| compound | space group | system | theory | free-carrier plasma energy [eV] |
|---|---|---|---|---|
| Y₅CSe₄ | I4/m | - | r²SCAN, from the optical spectrum | 4.47 |
| Hf₂Zn | I4/mmm | - | r²SCAN, from the optical spectrum | 4.30 |
| ordered Cu₃Sn₀.₅Ge₀.₅ | Pmm2 | - | r²SCAN, from the optical spectrum | 6.90 |
| HfZrTi₂Sb₂ | I4mm | wavelength: 555, thickness: 200 | PBEsol, from the optical spectrum | 3.39 |
| ScNiSi | Pnma | - | r²SCAN, from the optical spectrum | 3.38 |
| Ti3NiAl2N | Fd-3m | - | r²SCAN, from the optical spectrum | 1.61 |
| Hf₅C₄N | C2/m | - | r²SCAN, from the optical spectrum | 4.86 |
| Hf5Sn3O | P63/mcm | - | r²SCAN, from the optical spectrum | 3.11 |
| Ta5V | Cmmm | wavelength: 555, thickness: 200 | PBEsol, from the optical spectrum | 7.45 |
| ZrNbSb | I4/mmm | - | r²SCAN, from the optical spectrum | 3.43 |
| B2 ScZn | - | - | r²SCAN, from the optical spectrum | 4.76 |
| Ti₄Mn₃Rh | Pmmm | - | r²SCAN, from the optical spectrum | 4.34 |
| Zr5O2 | C2/c | - | r²SCAN, from the optical spectrum | 2.00 |
| SrCuGe₃ | I4mm | - | r²SCAN, from the optical spectrum | 5.29 |
| MgZr₃N | Pm3̄m | - | r²SCAN, from the optical spectrum | 3.72 |
| HfTa₃C₄ | Cmmm | - | r²SCAN, from the optical spectrum | 6.62 |
| W₃B | Cmcm | - | r²SCAN, from the optical spectrum | 4.28 |
| Nb3Sb | Pm-3n | - | r²SCAN, from the optical spectrum | 2.43 |
| Y₂Mo₂O₇ | Fd3̄m | - | r²SCAN, from the optical spectrum | 1.50 |
| TmZnSn2 | P4/nmm | - | r²SCAN, from the optical spectrum | 5.45 |
| CoPt₂Al₄ | R3̄m | wavelength: 633, thickness: 10 | PBEsol, from the optical spectrum | 4.44 |
| Y₂SbTe | R3̄m | - | r²SCAN, from the optical spectrum | 4.41 |
| Nb6RhPd | P4/mmm | - | r²SCAN, from the optical spectrum | 4.08 |
| Ta8B11 | Imm2 | - | r²SCAN, from the optical spectrum | 4.17 |